Simulation summary

| Formula | Symmetry | System | Functional | Density of states within about 0.2 eV of the Fermi level [states/eV per atom] |
|---|---|---|---|---|
| Ti3Zr2C2N3 | C2/m, monoclinic | - | PBEsol | 0.325 |
| Mo3N2 | R-3c, rhombohedral | (10-11) facet, 8.3 Å thick layer | PBEsol | 0.676 |